Simulation summary

a-ZrO$_2$/a-Al$_2$O$_3$ stack, O atom (bonded to 4 Zr at 2.18 to 2.44 Å; 4.6 Å from the defect's centre; 5.4 Å into the amorphous ZrO2 from the other interface) at an O vacancy (charge +1; spin moment 1 μB; 5.6 Å into the amorphous ZrO2 from the interface) in a stack; HSE06 (remark: one small model of the interface; includes a wider rearrangement of the stack); intrinsic-atomic-orbital (IAO) charge of O (ground state) -0.85 e
HfO2/SiO2 on Si(110), O atom (bonded to 3 Hf at 2.07 to 2.19 Å; 1.3 Å from the defect's centre; 3.4 Å into the amorphous HfO2 from the SiO2/HfO2 interface nearest the channel's upper face) at an O vacancy (charge +2; 3.5 Å into the amorphous HfO2 from the SiO2/HfO2 interface nearest the channel's upper face) in a stack; HSE06 (remark: one small model of the interface; includes a wider rearrangement of the stack; atoms move off their sites; the defect has rebonded away from its first site); intrinsic-atomic-orbital (IAO) charge of O (ground state) -0.79 e
SiO$_2$ film on (1$\bar{1}$00)-oriented 4H-SiC, O atom (bonded to 1 C at 1.12 Å; bonded to the added C; 3.4 Å into the amorphous SiO2 from the interface) at interstitial C (charge +1; spin moment 1 μB; 3.5 Å into the amorphous SiO2 from the interface) in a stack; HSE06 (remark: one small model of the interface; atoms move off their sites); intrinsic-atomic-orbital (IAO) charge of O (ground state) -0.22 e
a-HfO$_2$/a-SiO$_2$ stack, O atom (bonded to 1 H at 0.97 Å and 3 Hf at 2.27 to 2.39 Å; bonded to the added H; 2.3 Å into the amorphous HfO2 from the interface) at an O vacancy with added 2 H (charge +4; 0.3 Å into the amorphous HfO2 from the interface) in a stack; HSE06 (remark: one small model of the interface; includes a wider rearrangement of the stack; an unsure alignment; the passivant doesn't stay bonded at the defect); intrinsic-atomic-orbital (IAO) charge of O (ground state) -0.78 e